r²SCAN+U predicts that Sr3MoO6 (R-3) has a shear modulus of 38 GPa and a Young's modulus of elasticity of 101 GPa.